Calculated properties

rigid-ion Morse (force field) gives MgSc₂O₄ (R3m) a C44 of 64.96 GPa, a Voigt-Reuss-Hill Poisson ratio ν_VRH of 0.355, a longitudinal sound velocity vl (polycrystalline) of 8.278 km/s, a polycrystalline shear wave velocity of 3.930 km/s and a θD from elastic constants of 566.7 K.